Calculated properties

| crystal | space group | system | functional | result |
|---|---|---|---|---|
| ZrTaMoSi6 | P2 | - | PET-OMAD-S (machine-learned potential) | formation energy from the elements -0.58 eV/atom |
| cadmium gallate | I-4 | at 4 GPa | GGA-PBEsol | electron effective mass 0.25 m₀ |
| WMoSe₄ | Pmmn | -3% uniaxial strain along [001] | PBE+D3(BJ) | atomic volume 19.4 Å³/atom |
| Cd₃HgZnSe₅ | Cm | - | MACE-MPA-0 (machine-learned potential) | lowest zone-center optical phonon frequency (negative if imaginary) 24.64 cm⁻¹ |